Calculated properties

Compound & System & Functional & Remark & Result \\
\hline
amorphous HfO2 with 6.7 OH groups/nm² & surface O atom (bonded to 2 Hf, and to C of the adsorbate; 2.2 Å below the adsorbate-free surface's top heavy atom) beside intact adsorbed CH2, areal coverage of 0.84 per square nanometer & PBEsol ΔSCF on r2SCAN+rVV10 geometries & its lab check passed, but had no case like this; one small patch, and a learned potential made the glass; at best metastable, as a reacted form is lower; a bond of the surface opens & binding energy Eb of the oxygen 1s level with respect to the vacuum level of the surface without adsorbates (calibrated to one measured line) 535.63 eV; O 1s binding energy shift relative to the substrate peak 1.12 eV \\
amorphous GaZnO_x (Ga/Zn = 2/1) & Ga atom (bonded to 4 O at 1.82 to 1.94 Å), undefected host, quenched structure no. 6 & HSE06 on r2SCAN geometries & such values missed their lab check; a learned potential made the glass & C_Q(⁷¹Ga) -22.4 MHz \\